First-principles data

cubic diamond (C), $\mathrm{C_{i}}$-$\mathrm{H_{i}}$ pair, charge -1, Cs symmetry, local vibrational mode: the highest of 7 found about its light atoms, mainly a stretch of C-H by DFT-r2SCAN => anharmonic fundamental wavenumber without mode coupling 3696 1/cm, anharmonic v = 0 → 2 transition wavenumber 7292 1/cm, anharmonic v = 0 → 1 transition wavenumber on deuteration (H → D) 2717 1/cm, anharmonic isotopic frequency ratio ν_H/ν$_{D}$ 1.360, relative frequency shift due to anharmonicity Δν$_{anh}$/ν$_{harm}$ -2.6 %
antiparallel bilayer of boron phosphide on WS2 sliding from AbA Ba to AbA Cb stacking, sites lettered from the bottom, anions in capitals, strained to a common lattice by optB86b-vdW (remark: not checked against measurements; sensitive to the choice of valence shells) => interlayer binding energy (in AbA Cb stacking) 24.94 meV/Å², sliding barrier (out of AbA Cb stacking) 27.91 meV per unit cell, sliding barrier per area (out of AbA Cb stacking) 3.166 meV/Å², sliding barrier (out of AbA Ba stacking) 0.29 meV per unit cell, peak interlayer shear stress (out of AbA Cb stacking) 585 MPa
gas-phase dissociative electron attachment e⁻ + WO(NMe2) → WO + NMe2⁻ by B2GP-PLYP-D3(BJ)//ωB97X-D3(BJ) (remark: not checked against measurements; a ground state's spin is unsure) => reaction threshold energy from thermochemistry at 0 K 3.13 eV
gas-phase reaction SiF2(CH3)2 → SiF2CH2 + CH4 by rev-vdW-DF2//PBE0-D3(BJ) (remark: the same calculation in ωB97M-V missed its lab check on main-group barriers) => enthalpy of activation at 298 K for a single step 354.4 kJ/mol
Ru(cyclo[CCHCHCHCH])(ads) on ruthenium (10$\bar{1}$1) by rev-vdW-DF2 (remark: this method missed its lab check) => ΔE$_{f}$ (vs. Ru(s), CH$_{4}$(g), H$_{2}$(g)) 4.81 eV
Ga adatom on pristine freestanding monolayer h-BN by HSE06+rVV10 on r2SCAN+rVV10 geometries (remark: not checked against measurements) => through-plane migration barrier across the sheet from the landing site 7.45 eV
gas-phase dissociative electron attachment e⁻ + Sn(iPr) → Sn + iPr⁻ by CCSD(T)//ωB97X-D3(BJ) (remark: not checked against measurements; an atom's spin-orbit lowering may be too small) => reaction threshold energy from thermochemistry at 0 K 2.11 eV
gas-phase dissociation Nb(vinyl)Cl4⁻ → NbCl4 + C2H3⁻ by ωB97M-V//ωB97X-D3(BJ) (remark: not checked against measurements) => dissociation energy D_0 4.21 eV
gas-phase ligand-exchange reaction ScCl$_{3}$ + BH$_{3}$ → ScHCl$_{2}$ + BH$_{2}$Cl by collision-limit rate theory on PBE0-D3(BJ)//ωB97X-D3(BJ) (remark: not checked against measurements; no saddle was found, and the real rate may be far lower) => upper bound on log10(k$_{∞}$/cm³ molecule⁻¹ s⁻¹) at 100 °C -24.7, upper bound on log10(k$_{∞}$/cm³ molecule⁻¹ s⁻¹) at 200 °C -21.1, upper bound on log10(k$_{∞}$/cm³ molecule⁻¹ s⁻¹) at 300 °C -18.7, upper bound on log10(k$_{∞}$/cm³ molecule⁻¹ s⁻¹) at 400 °C -17.0
amorphous SiO$_{2}$ film surface with an areal OH density of 4.1/nm², reaction O-H* + MoOCl4 → O-MoOCl3* + HCl at a full inhibitor layer of bis(dimethylamino)dimethylsilane (bound by SiMe2(NMe2)2 + H* → SiC4H12N* + C2H7N; 2.1 per nm²), 1.45 nm² cell, gas at 10 Pa by transition-state theory on rev-vdW-DF2//r2SCAN+rVV10 (remark: not checked against measurements; one patch of a glass that a learned potential made; the slab has a lower form; with estimated vibrations) => log k$_{b}$ (base 10, backward reaction, s⁻¹) at 400 °C 11.0, log10 of the reaction probability at 400 °C -9.0
gaseous WCl⁺, quintet, cation of: tungsten monochloride by ωB97X-D3(BJ) => r(W-Cl) 2.157 Å
GaN(0001) with 3/4 ML OH and 1/4 ML H$_{2}$O on the top-layer Ga atoms, reaction OH* + BuSH → SBu* + H2O (BuSH = butanethiol), 1.05 nm² cell, gas at 10 Pa by transition-state theory on optB88-vdW//r2SCAN+rVV10 (remark: r2SCAN+rVV10 missed its lab check on sticking probabilities; a lower path may exist; other bonds change too; the polar slab has an unscreened field; the slab has a lower form) => log10 of the net rate per site in s⁻¹ at 150 °C, for this reaction in the absence of competing ones -8.4, log10 of the net rate per site in s⁻¹ at 250 °C, for this reaction in the absence of competing ones -7.3, log10 of the net rate per site in s⁻¹ at 350 °C, for this reaction in the absence of competing ones -6.5, log10 of the net rate per site in s⁻¹ at 450 °C, for this reaction in the absence of competing ones -6.0
dissociative electron ionisation of isolated SeH(NH$_{2}$) (products: SeH, NH$_{2}$⁺, 2 e⁻) by CCSD(T)//ωB97X-D3(BJ) (remark: not checked against measurements) => reaction threshold energy from thermochemistry at 0 K 13.45 eV
amorphous Ga-Zn-O with Ga:Zn = 1:1, Ga atom (bonded to 5 O; 2.83 Å from the defect) at an O vacancy holding one H (charge -1; as H on metal; the missing O was bonded to 2 Ga and 2 Zn; nearest metals Ga at 1.3 Å, Zn at 1.8 Å, Zn at 2.1 Å, Zn at 3.2 Å and Zn at 3.4 Å) by LAK on r2SCAN geometries (remark: such values missed their lab check; a learned potential made the glass; metals trap two of the electrons, and in HSE06 such forms are almost never as stable as charge +1) => C_Q(⁷¹Ga) -21.8 MHz
gas-phase dissociation Ni(C2Me2)(CO)2⁺ → Ni(CO)2⁺ + MeC≡CMe, C2Me2: 2-butyne by ωB97M-V//ωB97X-D3(BJ) (remark: not checked against measurements; far from the other functionals; the double hybrid and the other functionals disagree) => dissociation energy D_0 1.71 eV
a Se vacancy with added O near the interface of amorphous HfO2 on monolayer WSe2, 1.6 Å into the monolayer WSe2 from interface 1 by HSE06+D3(BJ) (remark: one site in one model) => net spin magnetic moment in charge state -2 0.00 μ_B, O–W bond length, the shortest bond of the O atom, in charge state -2 2.1 Å, IAO atomic charge of O for the defect in charge state -2 -0.76 e